First-principles data

formula	space group	functional	result
Ag3As	Pm-3m	r²SCAN	interband ε2 (0.5 eV) 22; interband ε2 (0.75 eV) 15; interband ε2 (1 eV) 9.0; interband ε2 (1.25 eV) 9.0; interband ε2 (1.5 eV) 9.7; interband ε2 (2 eV) 15
BaSrNiWO6	F-43m	r2SCAN+U	distance to the next valence band of its spin 0.00 eV